According to PET-MAD-S 1.6 (machine-learned potential), rhombohedral SrBaPCl [R3m, rhombohedral] has a shear modulus (Hill average) of 18.11 GPa, a Young's modulus (Hill average) of 44.67 GPa, an elastic constant C11 of 58.11 GPa, an elastic constant C12 of 16.60 GPa, an elastic constant C13 of 16.13 GPa and an elastic constant C33 of 40.64 GPa.

At the PET-OMAD-S (machine-learned potential) level, Ba2RhNbO6 [Fm-3m] shows a shear modulus (Hill average) of 92.46 GPa, a Young's modulus (Hill average) of 235.2 GPa, an elastic constant C11 of 322.3 GPa, an elastic constant C12 of 96.94 GPa, an elastic constant C44 of 80.98 GPa and a Poisson's ratio (Hill average) of 0.272.

At the MACE-MPA-0+D3(BJ) (machine-learned potential) level, rhombohedral RbCl₃ [R3̄m, rhombohedral] shows a shear modulus (Hill average) of 2.69 GPa, a Young's modulus (Hill average) of 7.51 GPa, an elastic constant C11 of 16.84 GPa, an elastic constant C12 of 11.62 GPa, an elastic constant C13 of 8.65 GPa and an elastic constant C33 of 16.61 GPa.

According to PET-OMAD-S (machine-learned potential), tetragonal Sn₂In₄SeS [I4̄, tetragonal] has a shear modulus (Hill average) of 13.62 GPa, a Young's modulus (Hill average) of 36.68 GPa, a highest zone-centre vibration of the computed cell of 218.1 cm⁻¹, an energy of mixing from In2SnSe and In2SnS in the I-42d structure of 0.262 meV/atom, a Poisson's ratio (Hill average) of 0.347 and a longitudinal speed of sound in a polycrystal of 3.300 km/s.

At the MACE-MPA-0 (machine-learned potential) level, monoclinic Al₂ZnCu₂Se₅ [Cm, monoclinic] shows a shear modulus (Hill average) of 25.91 GPa, a Young's modulus (Hill average) of 68.23 GPa, a Poisson's ratio (Hill average) of 0.317, a longitudinal speed of sound in a polycrystal of 4.521 km/s, a transverse speed of sound in a polycrystal of 2.342 km/s and an elastic Debye temperature of 276.3 K.

At the rVV10 level, trigonal Sn₂TiS₆ [P3̄1m, trigonal] shows a shear modulus (Hill average) of 18.62 GPa, a Young's modulus (Hill average) of 47.82 GPa, an elastic constant C11 of 107.1 GPa, an elastic constant C12 of 36.26 GPa, an elastic constant C13 of 19.03 GPa and an elastic constant C33 of 32.75 GPa.

At the PET-OMAD-S (machine-learned potential) level, Ga5N3PAs [Imm2] shows a shear modulus (Hill average) of 58.34 GPa, a Young's modulus (Hill average) of 151.1 GPa, a Poisson's ratio (Hill average) of 0.295, a Vickers hardness (empirical estimate) of 8.810 GPa, a longitudinal speed of sound in a polycrystal of 6.002 km/s and a transverse speed of sound in a polycrystal of 3.236 km/s.

At the PBEsol level, cubic MgHe₂TiF₆ [Fm3̄m, cubic] shows a shear modulus (Hill average) of 43.61 GPa, a Young's modulus (Hill average) of 111.3 GPa, an elastic constant C11 of 199.3 GPa, an elastic constant C12 of 24.80 GPa and an elastic constant C44 of 26.33 GPa.

According to PET-OMAD-S (machine-learned potential), HfZrAu2 [P4mm] has a shear modulus (Hill average) of 60.90 GPa, a Young's modulus (Hill average) of 159.2 GPa, an elastic constant C11 of 183.1 GPa, an elastic constant C12 of 127.1 GPa, an elastic constant C13 of 102.9 GPa and an elastic constant C33 of 203.4 GPa.

According to MACE-MPA-0 (machine-learned potential), ZrCoAl5 [P4/mmm] has a shear modulus (Hill average) of 87.24 GPa, a Young's modulus (Hill average) of 213.7 GPa, an elastic constant C11 of 231.6 GPa, an elastic constant C12 of 66.12 GPa, an elastic constant C13 of 77.25 GPa and an elastic constant C33 of 263.7 GPa.

At the PBEsol level, monoclinic lanthanum hafnate [C2/m, monoclinic] shows a shear modulus (Hill average) of 24.71 GPa, a Young's modulus (Hill average) of 68.78 GPa, a Poisson's ratio (Hill average) of 0.392, a longitudinal speed of sound in a polycrystal of 4.676 km/s and a transverse speed of sound in a polycrystal of 1.973 km/s.

At the PBEsol level, tetragonal Sn₂InAu [P4/mmm, tetragonal] shows a shear modulus (Hill average) of 10.46 GPa, a Young's modulus (Hill average) of 29.57 GPa, an elastic constant C11 of 71.87 GPa, an elastic constant C12 of 52.77 GPa, an elastic constant C13 of 50.31 GPa and an elastic constant C33 of 65.41 GPa.

According to SevenNet-l3i5 (machine-learned potential), SrB2HfO6 [R-3c] has a shear modulus (Hill average) of 40.19 GPa, a Young's modulus (Hill average) of 106.4 GPa, an elastic constant C11 of 211.4 GPa, an elastic constant C12 of 69.02 GPa, an elastic constant C13 of 65.89 GPa and an elastic constant C33 of 117.6 GPa.

According to MACE-MPA-0 (machine-learned potential), orthorhombic GaAg₂YSi [Cmcm, orthorhombic] has a shear modulus (Hill average) of 37.37 GPa, a Young's modulus (Hill average) of 97.21 GPa, a highest zone-centre vibration of the computed cell of 331.0 cm⁻¹, an energy of mixing from YAg2Si2 and YAg2Ga2 in the I4/mmm structure of 0.551 meV/atom, a Poisson's ratio (Hill average) of 0.300 and a longitudinal speed of sound in a polycrystal of 4.359 km/s.

At the PBEsol level, Ce2N2S [P-3m1] shows a shear modulus (Hill average) of 63.53 GPa, a Young's modulus (Hill average) of 162.9 GPa, an elastic constant C11 of 210.9 GPa, an elastic constant C12 of 102.5 GPa and an elastic constant C13 of 78.56 GPa.

At the PET-OMAD-S (machine-learned potential) level, V2C [P-31m] shows a shear modulus (Hill average) of 113.6 GPa, a Young's modulus (Hill average) of 293.0 GPa, an elastic constant C11 of 369.1 GPa, an elastic constant C12 of 164.6 GPa, an elastic constant C13 of 157.7 GPa and an elastic constant C33 of 389.8 GPa.

According to MACE-MPA-0+D3(BJ) (machine-learned potential), tetragonal Tl₂ZnSiP₄ [I4̄2m, tetragonal] has a shear modulus (Hill average) of 27.83 GPa, a Young's modulus (Hill average) of 74.86 GPa, an elastic constant C11 of 105.7 GPa, an elastic constant C12 of 64.86 GPa, an elastic constant C13 of 68.16 GPa and an elastic constant C33 of 111.6 GPa.

At the PBEsol level, Zr3Rh2AuAl3 [P-62m] shows a shear modulus (Hill average) of 61.05 GPa, a Young's modulus (Hill average) of 161.9 GPa, an elastic constant C11 of 246.4 GPa, an elastic constant C12 of 97.51 GPa, an elastic constant C13 of 136.1 GPa and an elastic constant C33 of 170.6 GPa.

At the MACE-MPA-0 (machine-learned potential) level, orthorhombic PbGe₂ [Imm2, orthorhombic] shows a shear modulus (Hill average) of 17.43 GPa, a Young's modulus (Hill average) of 45.93 GPa, a Poisson's ratio (Hill average) of 0.317, a longitudinal speed of sound in a polycrystal of 3.113 km/s, a transverse speed of sound in a polycrystal of 1.611 km/s and an elastic Debye temperature of 174.7 K.

According to rVV10, Hg3GeS4 [P1] has a shear modulus (Hill average) of 16.24 GPa, a Young's modulus (Hill average) of 42.61 GPa and a Poisson's ratio (Hill average) of 0.312.

According to PET-MAD-S 1.6 (machine-learned potential), trigonal CuAg₅ [P3̄m1, trigonal] has a shear modulus (Hill average) of 34.57 GPa, a Young's modulus (Hill average) of 92.44 GPa, an elastic constant C11 of 152.3 GPa, an elastic constant C12 of 73.44 GPa, an elastic constant C13 of 60.85 GPa and an elastic constant C33 of 156.6 GPa.

At the PBEsol level, monoclinic Zn₂Hg₃CdSe₆ [Cm, monoclinic] shows a shear modulus (Hill average) of 17.27 GPa, a Young's modulus (Hill average) of 46.86 GPa, a highest zone-centre vibration of the computed cell of 214.4 cm⁻¹, an energy of mixing from Hg2ZnSe3 and Cd2ZnSe3 in the P3m1 structure of 1.412 meV/atom, a Poisson's ratio (Hill average) of 0.356 and a longitudinal speed of sound in a polycrystal of 3.352 km/s.

At the PBEsol level, trigonal Mg₂SeTe [P3m1, trigonal] shows a shear modulus (Hill average) of 12.61 GPa, a Young's modulus (Hill average) of 34.30 GPa, an elastic constant C11 of 59.60 GPa, an elastic constant C12 of 34.47 GPa and an elastic constant C13 of 29.83 GPa.

At the SevenNet-l3i5 (machine-learned potential) level, tetragonal PbSr₄TeSe₄ [I4/m, tetragonal] shows a shear modulus (Hill average) of 18.79 GPa, a Young's modulus (Hill average) of 48.16 GPa, an elastic constant C11 of 71.85 GPa, an elastic constant C12 of 22.36 GPa, an elastic constant C13 of 15.29 GPa and an elastic constant C33 of 81.56 GPa.

At the MACE-MPA-0 (machine-learned potential) level, CdZn6Se7 [R3m] shows a shear modulus (Hill average) of 22.95 GPa, a Young's modulus (Hill average) of 60.29 GPa, an elastic constant C11 of 90.75 GPa, an elastic constant C12 of 37.44 GPa, an elastic constant C13 of 31.51 GPa and an elastic constant C33 of 102.4 GPa.

At the MACE-MPA-0 (machine-learned potential) level, Hf3InN4 [Pm-3m] shows a shear modulus (Hill average) of 104.3 GPa, a Young's modulus (Hill average) of 276.5 GPa, a highest zone-centre vibration of the computed cell of 389.6 cm⁻¹, an energy of mixing from HfN and InN in the Fm-3m structure of 105.8 meV/atom, a Poisson's ratio (Hill average) of 0.326 and a longitudinal speed of sound in a polycrystal of 5.733 km/s.

At the PET-OMat-S+D3(BJ) (machine-learned potential) level, monoclinic Hg₂Ge₂P₃Sb [C2, monoclinic] shows a shear modulus (Hill average) of 30.45 GPa, a Young's modulus (Hill average) of 78.71 GPa, a Poisson's ratio (Hill average) of 0.292, a longitudinal speed of sound in a polycrystal of 4.001 km/s, a transverse speed of sound in a polycrystal of 2.167 km/s and an elastic Debye temperature of 248.3 K.

According to PET-OMAD-S (machine-learned potential), tetragonal Sr₄SbPBr₂ [I4̄m2, tetragonal] has a shear modulus (Hill average) of 17.34 GPa, a Young's modulus (Hill average) of 42.68 GPa, a highest zone-centre vibration of the computed cell of 243.9 cm⁻¹, an energy of mixing from Sr2SbBr and Sr2PBr in the I41/amd structure of 13.31 meV/atom, a Poisson's ratio (Hill average) of 0.230 and a longitudinal speed of sound in a polycrystal of 3.428 km/s.

At the PBEsol level, monoclinic Cu₂LuYTe₄ [P2/m, monoclinic] shows a shear modulus (Hill average) of 21.92 GPa, a Young's modulus (Hill average) of 57.05 GPa, a Poisson's ratio (Hill average) of 0.301, a longitudinal speed of sound in a polycrystal of 3.298 km/s, a transverse speed of sound in a polycrystal of 1.758 km/s and an elastic Debye temperature of 196.4 K.

According to PBEsol, orthorhombic ZnSr₂SbAs [Cmc2₁, orthorhombic] has a shear modulus (Hill average) of 26.34 GPa, a Young's modulus (Hill average) of 64.13 GPa, a Poisson's ratio (Hill average) of 0.217, a longitudinal speed of sound in a polycrystal of 3.818 km/s, a transverse speed of sound in a polycrystal of 2.294 km/s and an elastic Debye temperature of 245.8 K.

At the PBEsol level, trigonal RhLiCs₂Cl₆ [P3̄m1, trigonal] shows a shear modulus (Hill average) of 6.96 GPa, a Young's modulus (Hill average) of 17.78 GPa, an elastic constant C11 of 28.67 GPa, an elastic constant C12 of 9.08 GPa and an elastic constant C13 of 3.19 GPa.

At the MACE-MPA-0+D3(BJ) (machine-learned potential) level, ZnCdHgO3 [P1] shows a shear modulus (Hill average) of 17.19 GPa, a Young's modulus (Hill average) of 48.87 GPa, a highest zone-centre vibration of the computed cell of 491.0 cm⁻¹, an energy of mixing from ZnCd2O3 and ZnHg2O3 in the Cc structure of 1.154 meV/atom, a Poisson's ratio (Hill average) of 0.422 and a longitudinal speed of sound in a polycrystal of 4.066 km/s.